Simulation summary

r²SCAN run on Hf4VCrN4 (space group #8) finished: mean bond length between the Cr site and its 3 nearest neighbours = 2.007 angstrom